According to r²SCAN, a 2D sheet of ZrHfSe4 has a hole mass (harmonic mean over directions) of 0.190 m_e.